With r2SCAN+rVV10, we obtain for orthorhombic Sr2CdAs2(130) [Cmc2_1, #36] (Sr-terminated, with Cd beneath, from the bulk band edges) a CBM depth below vacuum of 2.24 eV.
Calculations on borcarite Ca4Mg[B4O6(OH)6](CO3)2(100) (H-terminated, with 2 O beneath, from the bulk band edges) with r2SCAN+rVV10 yield a CBM depth below vacuum of 0.69 eV.
Calculations on tetragonal TlSn2Br5(101) [I4/mcm, #140] (terminated by half a plane of Br, with Br and Sn beneath, from the bulk band edges) with r2SCAN+rVV10 yield a CBM depth below vacuum of 3.95 eV.
Calculations on triclinic SeS(001) [P1, #1] (terminated by half a plane of Se, with S, S, Se and Se beneath, from the bulk band edges) with HSE06 yield a CBM depth below vacuum of 3.38 eV.
With r2SCAN, we obtain for the (100) surface of SrGeO3 [Pm-3m] (ending in SrO over GeO2, from the bulk band edges) a CBM depth below vacuum of 2.57 eV.
With HSE06, we obtain for orthorhombic La3BO3N2(100) [Pnma, #62] (O-terminated, with O and O beneath, from the bulk band edges) a CBM depth below vacuum of 2.84 eV.
With HSE06, we obtain for orthorhombic InAl4Sb5(010) [Imm2, #44] (AlSb-terminated, with AlSb, AlSb and AlSb beneath, from the bulk band edges) a CBM depth below vacuum of 3.46 eV.
With HSE06, we obtain for monoclinic Ba2GdCl7(010) [P2_1/c, #14] (Cl-terminated, with Gd beneath, from the bulk band edges) a CBM depth below vacuum of 2.20 eV.
With r2SCAN, we obtain for the (010) surface of SrCaYRuO6 [Pc] (ending in O over O and Sr, from the bulk band edges) a CBM depth below vacuum of 3.88 eV.
With r2SCAN, we obtain for orthorhombic SrZnO2(001) [Pnma, #62] (O-terminated, with SrZn beneath, from the bulk band edges) a CBM depth below vacuum of 2.83 eV.
Calculations on rhombohedral MgNi4O8(01-12) [R-3m, #166] (terminated by 2 O, with MgNi2 beneath, from the bulk band edges) with HSE06 yield a CBM depth below vacuum of 5.73 eV.
With HSE06, we obtain for rhombohedral BaCo2(AsO4)2(01-15) [R-3, #148] (O-terminated, with O beneath, from the bulk band edges) a CBM depth below vacuum of 3.68 eV.